Calculated properties

r2SCAN ΔSCF on r2SCAN+rVV10 geometries run on adsorbate-free Cu(111), O atom (in C3H9GeO3; bonded to C and Ge) of reacted Ge(OMe)4 (split into C3H9GeO3 (on Cu) and CH3O (on Cu)), adsorption density 1.14 nm⁻² (remark: its lab check passed, but had no case like this; other products may be lower) finished: O 1s BE (vs. EF, one-point calibration to experiment) = 531.46 eV
PBEsol ΔSCF on r2SCAN+rVV10 geometries run on dried a-SiO₂ slab with a free OH coverage of 1.4 nm⁻² and strained Si exposed at the surface, surface O atom (bonded to 2 Si, and to Al of the adsorbate; 1.9 Å below the adsorbate-free surface's top heavy atom) beside reacted AlMe3 (split into C2H6Al (on O) and CH3 (on Si)), adsorption density 0.69 nm⁻² (remark: its lab check passed, but had no case like this; one small patch, and a learned potential made the glass; the surface is metastable, as it has a lower form; other products may be lower) finished: O 1s XPS peak position on a binding-energy scale zeroed at the adsorbate-free surface's vacuum level and calibrated with one measured line = 538.90 eV, O 1s core-level shift with respect to the substrate line = 0.72 eV